Calculated properties

r²SCAN predicts that NpOs2Si2 in I4/mmm (remark: doubtful) has an elastic constant C44 of 82.53 GPa, a Poisson's ratio (Hill average) of 0.279, a longitudinal speed of sound in a polycrystal of 4.708 km/s, a transverse speed of sound in a polycrystal of 2.608 km/s and an elastic Debye temperature of 337.2 K.